DFT results

Formula  Symmetry  Case  Method  Remark  Result
Ag₂CdSnS₂Se₂  P1, #1  -  r2SCAN  doubtful: the gap is so narrow that the bands may be inverted  average electron effective mass 0.07 m_e
Rb₄IrO₄(100) surface  I4/m, #87  film 12.2 angstroms in thickness  HISS  not the ground state  ionization potential 2.76 eV
Li2HgSiSe4  I-42m  (100) surface, 14.3 Å film  HSE06  -  E_surf 0.42 J/m^2
Y₄N₂STe₂  C2/m, #12  -  HSE06  -  mean atomic volume 24.1 Å3/atom
Cs₂TlCl₅(100) surface  I4mm, #107  film 7.7 angstroms in thickness  HISS+SOC  -  electron affinity (EA) 4.12 eV
SrRuP  P4/nmm  -  SevenNet-0 (machine-learned potential)  -  mean atomic volume 25.3 Å3/atom
AgFeRh4AlGa  I-4m2  -  HSE06  -  calculated electronic band gap 0.00 eV
Ca₂MgPt₇P₃  I4̄m2, #119  neutral platinum vacancy (V_Pt) (site 2 of 4), 26-atom supercell  PBEsol  -  DOS within ~0.4 eV of E_F 0.347 states/eV per atom
MgSc₂Ni  P4/mmm, #123  lead incorporated on the magnesium sublattice (Pb_Mg), 1-in-8 replacement  GAM  doubtful: it includes the strain energy of another functional's geometry  ΔE_sub -0.68 eV
SrMo₆Se₈  R3̄, #148  tellurium incorporated on the selenium sublattice (Te_Se) (3-fold site), 1-in-16 replacement  PBEsol  -  DOS within ~0.4 eV of E_F 0.408 states/eV per atom
CdAt₂  R3̄m, #166  two-dimensional crystal, 1-layer  rVV10  -  ionization potential 5.87 eV
MnMo₅Ru₂C₄N₄  P3̄m1, #164  dopants far apart  r2SCAN  -  d_min(Mn–Mn) 5.513 angstrom
Mo2S2SeTe  Pm  -  TASK  -  average electron effective mass 0.71 m_e
LaPdAuGe₂  -  thin film exposing the (100) face, ~9 Å thick, indexed on the ordered crystal's axes  BLYP  -  DOS within ~0.2 eV of E_F 0.650 states/eV per atom
Y2IrRh3Ge4  C222  Si substituting for Ge (next to 1 Ge and 4 Rh), 1 in 12  HSE06  -  DOS within ~0.4 eV of E_F 0.309 states/eV per atom
LaGaAl3  I4mm  -  LDA  doubtful: it includes the strain energy of another functional's geometry  E_f -0.44 eV atom⁻¹